Task: estimate the DFT (r2SCAN) result for hexagonal Na3Sb.
Answer: lattice constant a 5.327 Å and lattice constant c 9.491 Å
Measurements on it find a = 5.36, c = 9.5 Å (α, hexagonal).

Q: What does rev-vdW-DF2 give for an ultrathin sheet of BN (P-6m2, hexagonal) (4-layer) (remark: doubtful)?
A: The electron affinity is 1.74 eV.
As measured, BN (cubic, F-43m) has an electron affinity of -0.3 eV.

Task: estimate the PBE+D3(BJ) result for Se (C2).
Answer: bulk modulus 28 GPa
Experimentally, Se (P3121) has a bulk modulus of 8.3 GPa (298 K).

Q: What does PET-OMAD-S (machine-learned potential) give for a (10-10)-oriented surface of Li3YBi2 (P-3m1, trigonal) (t_film = 8.1 Å)?
A: The surface energy is 0.84 J/m².

Task: estimate the DFT (PBEsol) result for LaCuCoGe2 (I-4m2, tetragonal).
Answer: lattice constant a 4.141 Å, lattice constant c 10.02 Å, density 7.860 g/cm³, mean distance to the nearest neighbour 2.554 Å and shortest distance between two atoms 2.390 Å

Q: What does DFT (PBEsol) give for InAl4P3As2 (Imm2, orthorhombic)?
A: The bulk modulus is 77 GPa.

Task: estimate the DFT (PBE) result for a (11-20)-oriented surface of PtAu (P-6m2, hexagonal) (t_film = 4.2 Å) (remark: doubtful: it includes the strain energy of another functional's geometry).
Answer: surface energy 1.41 J/m²

Q: What does RPBE give for TiNbO4 (Cmmm, orthorhombic)?
A: The calculated band gap is 0.00 eV.

Q: What does DFT (PBEsol) give for a (100)-oriented surface of SrRu2As2 (I4/mmm, tetragonal) (t_film = 4.2 Å)?
A: The work function is 4.37 eV.

Q: What does r2SCAN+D3(BJ)-ATM give for Zr2IrAuSn2 (R3m, rhombohedral)?
A: The mean electron effective mass is 0.63 electron masses.

Task: estimate the DFT (PBEsol) result for K2NiF6 (Fm-3m, cubic).
Answer: lattice constant a 8.063 Å, density 3.179 g/cm³, mean distance to the nearest neighbour 2.026 Å and mean distance from K to its 12 nearest neighbours 2.860 Å
In the lab, it shows a = 8.11 Å (cubic).

Q: What does DFT (r2SCAN) give for B11 ZrAg?
A: The lattice constant a is 3.482 Å and the lattice constant c is 6.600 Å.
In experiments on it, a = 3.471, c = 6.603 Å (B11).